[r2SCAN+D3(BJ)] BaCd3Sn2O8 (Pm): mean electron effective mass = 0.24 electron masses
[LDA] monoclinic Y2SeS2 (C2/c, #15): mean electron effective mass = 0.38 electron masses
[PBEsol] PbAg2Se2 (P-3m1) (remark: doubtful: the gap is so narrow that the bands may be inverted): mean electron effective mass = 0.11 electron masses
[r²SCAN] tetragonal AlCs2Br5 (P4/mmm, #123): mean electron effective mass = 0.53 electron masses